First-principles data

r2SCAN+U+rVV10 predicts that K4MnRu4(CO3)8·8H2O (space group P-1) has a spin splitting between the valence band edges of 0.25 eV and a fully spin-polarised energy range at the bottom of the conduction band of 1.81 eV.